Calculated properties

formula  functional  shortest bond from adsorbate O to surface Ir [Å]  shortest bond from adsorbate C to surface Ir [Å]  O-C bond length within the adsorbate [Å]  C-C bond length within the adsorbate [Å]  longest C-F bond length within the adsorbate [Å]
CF$_{3}$CO adsorbed on the Ir (211) facet  rev-vdW-DF2  2.10  1.94  1.28  1.54  1.35